DFT results

Q: What does r2SCAN+rVV10 give for SiMe3(NHSiMe3) adsorbed on β-Si3N4(0001) with 6.0 OH and 6.0 NH per nm² (non-dissociative adsorption, θ = 0.67 nm⁻²) (remark: the surface is metastable, as it has a lower form)?
A: The minimum H-bond length, surface O-H···N (H···acceptor distance) is 1.78 Å and the largest change in Si-N bond length on adsorption is 0.035 Å.

Q: What does r2SCAN+rVV10 give for BuPO3H2 adsorbed on amorphous SiO2 with 4.1 Si-CH3 per nm² (non-dissociative adsorption, θ = 0.69 nm⁻²) (remark: one small patch, and a learned potential made the glass)?
A: The shortest O-H···O hydrogen bond length, from the adsorbate's H to the acceptor is 1.90 Å, the largest change in P-O bond length on adsorption is -0.015 Å and the largest change in O-H bond length on adsorption is 0.013 Å.

Task: estimate the r2SCAN+rVV10 result for acetic acid adsorbed on GaN(0001), with NH2 on three in four of the top Ga atoms and NH3 on the rest (non-dissociative adsorption, θ = 0.95 nm⁻²) (remark: the slab has an unscreened polarization field; at best metastable, as a reacted form is lower in r2SCAN+rVV10).
Answer: shortest H-bond distance r(H···N), adsorbate O-H donor 1.68 Å, largest change in O-H bond length on adsorption 0.057 Å, largest change in C-O bond length on adsorption -0.030 Å and largest change in d(C–C) from the free to the adsorbed molecule 0.003 Å

Task: estimate the r2SCAN+rVV10 result for Si(NCO)4 adsorbate on a hydroxylated α-Al2O3(0001) surface with a bridging OH coverage of 15.3 per nm² (non-dissociative adsorption, θ = 0.73 nm⁻²).
Answer: d_min(H···O) for O-H···O hydrogen bonds donated by the surface 2.15 Å

Task: estimate the r2SCAN+rVV10 result for HBr on the fully Si–OH terminated 4H-SiC(0001) surface (non-dissociative adsorption, θ = 1.02 nm⁻²) (remark: an idealized termination).
Answer: shortest H-bond distance r(H···O), adsorbate Br-H donor 1.77 Å and largest change in Br-H bond length on adsorption 0.034 Å

Q: What does r2SCAN+rVV10 give for aniline adsorbed on fluorinated rutile TiO2(110), with 5.2 terminal F and 5.2 bridging F per nm² (non-dissociative adsorption, θ = 0.87 nm⁻²) (remark: the gap nearly closes, so it's sensitive to the cell and method; the surface is metastable, as it has a lower form)?
A: The shortest H-bond distance r(H···F), adsorbate N-H donor is 1.92 Å, the largest change in C-N bond length on adsorption is -0.049 Å and the largest change in d(C–C) from the free to the adsorbed molecule is 0.021 Å.

Q: What does r2SCAN+rVV10 give for imidazole adsorbed on TiN(111), with a full layer of O in the places of the next N, and H on one O in three (non-dissociative adsorption, θ = 1.08 nm⁻²) (remark: an idealized termination)?
A: The minimum H-bond length, surface O-H···N (H···acceptor distance) is 1.60 Å and the largest change in C-N bond length on adsorption is -0.011 Å.

Task: estimate the r2SCAN+rVV10 result for Hf(MeCp)2Me(OMe) adsorbed on amorphous Si2N2O with 1.7 NH2, 3.4 OH and 3.4 NH per nm² (coverage 0.85 per nm², intact) (remark: one small patch, and a learned potential made the glass; the surface is metastable, as it has a lower form).
Answer: minimum H-bond length, surface N-H···O (H···acceptor distance) 1.95 Å, largest change in Hf-C bond length on adsorption -0.026 Å, largest change in Hf-O bond length on adsorption 0.018 Å and largest change in C-O bond length on adsorption 0.011 Å

Task: estimate the r2SCAN+rVV10 result for hexafluoroacetylacetone (enol) adsorbed on θ-TaN(0001), with a full layer of NH in the places of the next N (coverage 1.12 per nm², intact) (remark: an idealized termination).
Answer: minimum H-bond length, surface N-H···O (H···acceptor distance) 2.29 Å, largest change in C-O bond length on adsorption 0.020 Å, largest change in C-F bond length on adsorption 0.013 Å and largest change in d(C–C) from the free to the adsorbed molecule -0.010 Å

Task: estimate the r2SCAN+rVV10 result for SiH2I2 on the 2×1 Si(100) surface, each dimer half OH- and half H-terminated, with the OH ends all on one side of the row (non-dissociative adsorption, θ = 0.85 nm⁻²).
Answer: minimum H-bond length, surface O-H···I (H···acceptor distance) 2.67 Å, largest change in I-Si bond length on adsorption 0.024 Å and largest change in Si-H bond length on adsorption -0.005 Å

Task: estimate the r2SCAN+rVV10 result for EtOH adsorbed on Ge(100)-(2×1), with one Cl on each dimer atom (non-dissociative adsorption, θ = 0.78 nm⁻²).
Answer: shortest H-bond distance r(H···Cl), adsorbate O-H donor 2.54 Å, largest change in C-O bond length on adsorption 0.018 Å and largest change in C-H bond length on adsorption -0.010 Å

Task: estimate the r2SCAN+rVV10 result for HNMe2 adsorbed on fluorinated rutile SnO2(110), with 4.7 terminal F and 4.7 bridging F per nm² (coverage 0.78 per nm², intact) (remark: the gap nearly closes, so it's sensitive to the cell and method).
Answer: shortest H-bond distance r(H···F), adsorbate N-H donor 2.02 Å, largest change in C-N bond length on adsorption -0.026 Å and largest change in N-H bond length on adsorption 0.010 Å

Task: estimate the r2SCAN+rVV10 result for N2H4 on Si0.5Ge0.5(100) with mixed Si–Ge dimers, OH on the Si end and H on the Ge end, on alternate sides of the row (non-dissociative adsorption, θ = 0.82 nm⁻²) (remark: one random arrangement of the alloy).
Answer: minimum H-bond length, surface O-H···N (H···acceptor distance) 1.65 Å, largest change in N-H bond length on adsorption 0.006 Å and largest change in d(N–N) from the free to the adsorbed molecule 0.001 Å